First-principles data

compound & symmetry & case & functional & remark & result \\
\hline
Li$_2$InAlS$_4$ & I$\bar{4}$, tetragonal & - & r2SCAN+rVV10 & - & calculated minimum vertical gap between the valence and conduction bands 3.46 eV \\
CuHg$_2$AlTe$_4$ & Pmn2$_1$, orthorhombic & - & r2SCAN+rVV10 & - & E$_{form}$ -0.27 eV per atom \\
Na$_3$ErV$_2$O$_8$ & P2$_1$/c, monoclinic & - & HSE & 4f levels left out & calculated minimum vertical gap between the valence and conduction bands 5.31 eV; calculated E$_g$^SOC 5.26 eV \\
Dy3Fe2Si3 & Cmcm & (010) surface & r²SCAN & - & r²SCAN ΔE$_{ads}$(H) -0.43 eV; r²SCAN ΔE$_{ads}$(N) -1.44 eV; r2SCAN-calculated ΔΔE_ads(H − N) 1.01 eV \\
SbAsSe3 & P21/c & - & r2SCAN+D4 & - & E$_{form}$ -0.20 eV per atom \\
Ag$_2$HgSiSe$_3$S & P1, triclinic & - & DD-r2SCANH with spin-orbit coupling & - & DD-r²SCANH direct–fundamental gap difference E$_g$,dir − E$_g$ 0.11 eV \\
Ga4SbP3 & I-42m & (102) surface & r2SCAN+rVV10 & - & surface energy per unit area 0.89 J/m² \\
Ag3Cd2In3Se8 & P-4 & - & r2SCAN+rVV10 & - & K$_0$ 54 GPa \\